formula  space group  functional  resistivity times mean free path along worst axis [×10⁻¹⁶ Ω m²]
Ba₂Sr₃Ca₆  No. 71  r²SCAN  69.8